Computed values

## hexagonal Mg15 Y1 in P-6m2, Zn at the Mg position (Zn_Mg) (site 5 of 5), 1 in 30
r²SCAN+SOC results
mean density of states in a window of roughly ±0.4 eV centred on E_F: 0.443 states/eV per atom

## orthorhombic Nb1 Rb3 S2 Te2 in Fmm2
PBEsol results
VRH shear modulus G: 5.34 GPa
Young's modulus (Voigt–Reuss–Hill average): 14.16 GPa
highest phonon frequency at q = 0 for the cell used in the calculation: 441.5 cm-1
Poisson's ratio (Voigt–Reuss–Hill average): 0.326
longitudinal sound velocity v_l (polycrystalline): 2.358 km/s
polycrystalline transverse sound velocity: 1.199 km/s

## LaIrCu in C2/m, neutral Ir vacancy, 36-atom cell, from the pure elements
PBEsol results
defect formation enthalpy ΔH_f: 2.13 eV

## tetragonal Pb7 Se1 Te6 in I4/mmm, neutral Pb vacancy (V_Pb) (site 3 of 4), 28-atom cell
LDA results
calculated largest eigenvalue gap in the neighborhood of the Fermi level: 0.265 eV
calculated gap between the highest occupied and lowest unoccupied levels: 0.265 eV

## NaLi2CrO4 in I-42m, (100) surface, 10.0 Å film
WC results
magnetization M: 0.12 μ_B/atom

## monoclinic Ge4 Ni1 Pt1 Ru2 in Pm, Au at the Ru position (Au_Ru) (site 1 of 2), 12.5% Au
r²SCAN results
cell parameter a: 5.573 angstrom
b-axis lattice constant: 3.403 angstrom
c-axis lattice parameter: 6.403 angstrom
avg. dopant–NN distance (6 neighbors): 2.647 angstrom
relative change in volume per atom: 1.938 %

## BiSbSeTe2 in R-3m, sheet, 1 layer
HSE06+D3(BJ) results
calculated band gap E_g: 1.16 eV

## CoNi3Cu2 in Pmn21, (100) surface, 7.4 Å film
PBEsol results
average nearest-neighbor distance: 2.371 angstrom
film thickness (nucleus to nucleus): 6.108 angstrom
shortest interatomic contact: 2.283 angstrom

## CaMgGe in Pnma, (001) surface, 8.3 Å film
HSE06 results
average nearest-neighbor distance: 2.779 angstrom
film thickness (nucleus to nucleus): 7.063 angstrom
shortest interatomic contact: 2.668 angstrom

## Sc3Zr in C2/m, Nb substituting for Sc (site 1 of 3), 1 in 24
HSE06 results
substitutional energy: 0.14 eV

## tetragonal Cu1 La3 N3 in P4/mmm, neutral H interstitial (Hᵢ), 28-atom cell
LDA results
mean density of states in a window of roughly ±0.4 eV centred on E_F: 0.201 states/eV per atom

## hexagonal Bi1 F1 S1 in P6₃mc, (11-20) surface, 6.0 Å film
HSE06 results
calculated band gap E_g: 3.28 eV

## orthorhombic In2 S1 Te2 in Imm2, (100) surface, 8.7 Å film
r²SCAN results
E_vac − E_VBM: 5.73 eV

## monoclinic ordered MgSiP₁.₅As₀.₅ in C2, Bi at the As position (Bi_As), 1 in 8
r²SCAN results
cell parameter a: 11.80 angstrom
b-axis lattice constant: 5.764 angstrom
c-axis lattice parameter: 5.815 angstrom
avg. dopant–NN distance (4 neighbors): 2.695 angstrom
relative change in volume per atom: 1.013 %

## cubic radium telluride (RaTe) in Fm-3m, (001) surface, 10.7 Å film
SCAN+rVV10 results
calculated minimum direct band gap: 2.174 eV

## hexagonal In1 Pd6 Sn1 in P-6m2
OFR2 results
mean density of states in a window of roughly ±0.4 eV centred on E_F: 0.533 states/eV per atom